Q: What does r²SCAN give for S on O's site next to interstitial H in α-quartz SiO2 (P3221) (charge +1, C1 symmetry, atom: the defect's H, with 1 S as neighbours)?
A: The single-atom spring constant k_max along the stiffest direction with all other atoms clamped is 21.1 eV/Å², the middle eigenvalue of the on-site force-constant matrix with all other atoms held fixed is 2.66 eV/Å², the on-site IFC (softest axis, other atoms fixed) is 1.88 eV/Å² and the H − D isotopic difference in harmonic zero-point vibrational energy (ZPVE) is 70 meV.

Q: What does r²SCAN+rVV10 give for Pca2₁ ZrO₂ with 3.12% Sr on cation sites, compensated by vacancies on 1.56% of O sites (film orientation (001), biaxial strain -3%, one Zr₃₁SrO₆₃ SQS, switching path: uniform, via Pbcm, oxygen through the cation planes)?
A: The average anion displacement during polarization switching, measured against the cations is 0.664 angstrom and the effective charge per anion over the polarisation reversal path is -1.93 e.